Compound & Space group & System & Theory & Remark & Result \\
\hline
4H-SiC & - & complex of an O dopant on a C site and a N dopant on a C site, on the hexagonal site of C and the quasi-cubic site of C, net spin 1 μB at charge 0 and 0 μB at charge -1, in a metastable form at charge 0 & r2SCAN meta-GGA & one charge is never the lowest (negative U); it has rearranged away from the named sites; one vibration describes it poorly; from an extrapolated curve; such values missed their lab check & Huang–Rhys factor on the q = -1 potential energy surface, starting from the q = 0 structure 28 \\
RuSi & Pm-3m & vacancy-mediated migration of Al, on Si's site, paired with a vacancy of Si & r2SCAN meta-GGA & not checked against measurements; activation energies built on it missed their lab check & activation energy for migration in three dimensions 2.66 eV; energy of the highest solute–vacancy exchange transition state above the lowest-energy solute–vacancy pair 2.66 eV \\
N(CH3)3 adsorbed on the Al/Cu-terminated (101) surface of θ-CuAl2 & - & - & optB88-vdW//rev-vdW-DF2 & the same calculation in rev-vdW-DF2 missed its lab check & adsorption energy E_ads (negative = bound) -1.10 eV; ΔEf (vs. CH4(g), NH3(g), H2(g)) 1.51 eV \\
Si_C defect near the SiO2/4H-SiC interface, polar-face model 3 & - & 0.7 Å into the 4H-SiC from interface 1, the Si face, (0001), of 4H-SiC against SiO2, at a site bonded to 4 Si & HSE06 hybrid DFT & one site in one model; a metastable level; this method missed its lab check; includes rebonding & optical transition level for charge +2 → +1 above EV of 4H-SiC 1.73 eV; ionic relaxation energy in charge state +1 after a vertical transition from charge state +2 1.64 eV; mass-weighted displacement ΔQ between charge states +2 and +1 7.5 amu^½ Å \\